Simulation summary

Bi$_7$TiSb$_{24}$Se$_{48}$ in No. 8 by hybrid DFT (HSE06) => calculated band gap E$_g$ 0.91 eV
HoU2Ni9 in R-3m by DFT (r2SCAN) (remark: 4f moments left out) => maximum on-site magnetic moment 1.70 Bohr magnetons, volume magnetization μ$_{0M}$ 0.00 T, magnitude of the spin polarization at the Fermi level 0.00 %, FM stabilisation energy against the most favourable competing order -8 meV per magnetic atom
ZnSn$_2$O$_5$ in No. 63 by r2SCANh => volume per atom 12.9 A^3/atom
Li2GeS3 in Cmc21 by DFT (r2SCAN) => volume per atom 21.1 A^3/atom